First-principles data

[RPA on r2SCAN's orbitals] Ag_i in a-SiCN:H ([H] = 21 at.%), charge q = +1, average of all cells (remark: not checked against measurements; the glass is a bond-switching model; the guest binds to a flaw of the glass in some cells; from 1 of 2 cells): change from r2SCAN in the barrier to migrate 10 Å from its lowest site = 0.13 eV